LAK on r2SCAN geometries gives an O atom (bonded to 1 In, 1 Ga and 2 Zn; 2.90 Å from the defect) at an O vacancy holding one H (charge +1; as H on metal; the missing O was bonded to 3 Ga; nearest metals Ga at 1.6 Å, Ga at 2.1 Å, Ga at 2.7 Å, Ga at 2.8 Å and In at 3.3 Å) in amorphous InGaZnO4 generated with a cooling rate of 3 K/ps (remark: such values missed their lab check; a learned potential made the glass; includes a lasting rearrangement of the glass) a ¹⁷O NMR quadrupolar coupling parameter C_Q of -2.55 MHz.